Calculated properties

| Crystal | Symmetry | Theory | Volume [Å³ per atom] |
|---|---|---|---|
| monoclinic MgHgPbGeAs4 | C2, monoclinic | PBEsol | 27.1 |